Computed values

compound, symmetry, method, remark, result
GaAlNP, No. 156, GGA-PBEsol, -, C44 48.27 GPa; VRH Poisson's ratio 0.298; empirical-model Hv 7.718 GPa; vL (polycrystal) 6.830 km/s; transverse acoustic velocity vT in polycrystalline form 3.662 km/s; Debye temperature from elastic wave velocities 489.0 K
Na2BaS2, I4/mmm, PET-OMat-S (machine-learned potential), -, C44 2.77 GPa; VRH Poisson's ratio 0.363; vL (polycrystal) 3.912 km/s; transverse acoustic velocity vT in polycrystalline form 1.813 km/s; Debye temperature from elastic wave velocities 207.0 K
HfZnNiAl, No. 186, MACE-MPA-0 (machine-learned potential), -, C44 72.02 GPa; VRH Poisson's ratio 0.271; vL (polycrystal) 5.206 km/s; transverse acoustic velocity vT in polycrystalline form 2.916 km/s; Debye temperature from elastic wave velocities 388.6 K
ordered Ba0.5Sr0.5AuP, No. 164, vdW-DF2, -, C44 22.51 GPa; VRH Poisson's ratio 0.268; vL (polycrystal) 3.539 km/s; transverse acoustic velocity vT in polycrystalline form 1.993 km/s; Debye temperature from elastic wave velocities 219.7 K
ScTaC2, R-3m, PET-OMat-S (machine-learned potential), -, C44 173.4 GPa; VRH Poisson's ratio 0.202; vL (polycrystal) 7.228 km/s; transverse acoustic velocity vT in polycrystalline form 4.419 km/s; Debye temperature from elastic wave velocities 638.4 K
InSc3O6, No. 148, PET-MAD-S 1.6 (machine-learned potential), -, C44 61.32 GPa; VRH Poisson's ratio 0.286; vL (polycrystal) 7.326 km/s; transverse acoustic velocity vT in polycrystalline form 4.009 km/s; Debye temperature from elastic wave velocities 571.7 K
ordered Ba0.5Sr0.5MoO4, No. 119, LDA+U, -, C44 16.60 GPa; VRH Poisson's ratio 0.382; vL (polycrystal) 4.594 km/s; transverse acoustic velocity vT in polycrystalline form 2.011 km/s; Debye temperature from elastic wave velocities 262.9 K
Sr2LaAl9, No. 166, PET-OMat-S (machine-learned potential), -, C44 33.76 GPa; VRH Poisson's ratio 0.231; vL (polycrystal) 5.494 km/s; transverse acoustic velocity vT in polycrystalline form 3.251 km/s; Debye temperature from elastic wave velocities 384.0 K
HfNb2Pt, No. 131, PET-OMat-S (machine-learned potential), -, C44 51.81 GPa; VRH Poisson's ratio 0.322; vL (polycrystal) 4.616 km/s; transverse acoustic velocity vT in polycrystalline form 2.365 km/s; Debye temperature from elastic wave velocities 299.5 K
Ta8Hg, No. 139, PET-OMat-S (machine-learned potential), -, C44 81.79 GPa; VRH Poisson's ratio 0.363
Bi3O4I, No. 123, SevenNet-0 (machine-learned potential), -, C44 11.44 GPa; VRH Poisson's ratio 0.306; vL (polycrystal) 3.029 km/s; transverse acoustic velocity vT in polycrystalline form 1.602 km/s; Debye temperature from elastic wave velocities 196.9 K
BaCa2Bi2, No. 164, PET-OMAD-S (machine-learned potential), -, C44 22.06 GPa; highest Γ-point phonon frequency of the simulation cell 169.0 cm^-1; VRH Poisson's ratio 0.269; vL (polycrystal) 2.962 km/s; transverse acoustic velocity vT in polycrystalline form 1.667 km/s; Debye temperature from elastic wave velocities 162.3 K
Ni2Si3, No. 194, PET-OMAD-S (machine-learned potential), -, C44 87.95 GPa; VRH Poisson's ratio 0.306; vL (polycrystal) 7.007 km/s; transverse acoustic velocity vT in polycrystalline form 3.705 km/s; Debye temperature from elastic wave velocities 528.0 K
Zr3V2Zn, No. 123, PET-OMAD-S (machine-learned potential), not the ground state, C44 31.72 GPa; VRH Poisson's ratio 0.412; vL (polycrystal) 4.439 km/s; transverse acoustic velocity vT in polycrystalline form 1.718 km/s; Debye temperature from elastic wave velocities 222.7 K
MgCoGa, I4mm, HISS, doubtful, C44 63.28 GPa; VRH Poisson's ratio 0.126; vL (polycrystal) 4.374 km/s; transverse acoustic velocity vT in polycrystalline form 2.861 km/s; Debye temperature from elastic wave velocities 374.0 K
ScZrSi2As2, P4mm, PET-MAD-S 1.6 (machine-learned potential), -, C44 9.66 GPa; VRH Poisson's ratio 0.347; vL (polycrystal) 5.211 km/s; transverse acoustic velocity vT in polycrystalline form 2.521 km/s; Debye temperature from elastic wave velocities 320.2 K